First-principles data

SiH2I2 on unpassivated GaN(10-10), molecularly adsorbed at 1.01 per nm² / r2SCAN+rVV10 (remark: at best metastable, as a reacted form is lower in r2SCAN+rVV10) / adsorbate charge state from Bader charge analysis (net charge, electron gain negative) 0.15 e / vacuum level shift upon adsorption -1.06 eV
Si-N bond breaking by aqueous NH4⁺/HF2⁻ etchant in the Si nitride model cluster Si(OH)F2-NHSiH3, 3 additional explicit water molecules, 1 M preassociated etchant, associative pathway / ωB97M-V/C-PCM//B3LYP-D4 (remark: this method missed its lab check) / Gibbs energy change ΔG for forming the prereaction complex from the separated reactants at 25 °C 15.2 kJ mol⁻¹ / Gibbs energy of activation Δ‡G for TS1 measured from the isolated reactants (formation of the Si-F bond, 25 °C) 30.6 kJ mol⁻¹ / free-energy difference at 25 °C (first intermediate, an adduct, minus separated reactants) 6.3 kJ mol⁻¹ / Gibbs free energy of TS2 (2 H transfers) relative to the separated reactants at 25 °C 26.4 kJ mol⁻¹ / ΔG of the second intermediate vs. separated reactants (adduct, 25 °C) -3.7 kJ mol⁻¹ / free-energy change at 25 °C on going from the isolated reactants to the third transition state (formation of the Si-O bond) 18.8 kJ mol⁻¹